Computed values

AgCoCu2 (space group C2/m); GGA-PBE; volume: 13.3 Å³ per atom
Al2Ga2O8Si (space group C2/m); GGA-PBEsol (remark: doubtful: it includes the strain energy of another functional's geometry); formation energy: -2.49 eV per atom
ordered Na0.5Li0.5Ni2O3 (space group P-3m1); GGA-PBE; net magnetic moment: 0.50 μB per atom
Ni3RuSi4 (space group R3); GGA-PBEsol; formation energy: -0.58 eV per atom
alpha-boron, uniaxial strain ∥ [1-100]: -1.5%; PBE0@PBE; theoretical smallest direct gap: 2.837 eV [experimental value: B (amorphous): smallest direct gap = 2.08 eV (298 K, onset of direct absorption, tentative assignment, 0.37 um film, optical absorption)]
BaPb3 (space group Pm-3m); LDA (remark: without LO-TO splitting); highest zone-center phonon frequency: 119 cm⁻¹
BaFeS5Sm2 (space group I4/mcm); GGA-PBE; volume: 22.8 Å³ per atom
MoO6V3 (space group R3), biaxially strained by +2.4% in the (0001) plane; LDA (remark: doubtful: the result may owe much to the strain of another method's geometry); net magnetic moment: 0.31 μB per atom
cubic strontium fluoride; PBE0@PBE; theoretical band gap: 9.62 eV
Ta5NbC6 (space group Pmmm); PET-MAD-S 1.6 (machine-learned potential) (remark: without LO-TO splitting); highest zone-center phonon frequency: 585 cm⁻¹
WRhCd2 (space group Fm-3m); GGA-PBE; formation energy: 0.74 eV per atom
YN (yttrium nitride) (space group P63/mmc); LDA (VWN) (remark: doubtful: it includes the strain energy of another functional's geometry); energy relative to the rocksalt structure: 139.5 meV/atom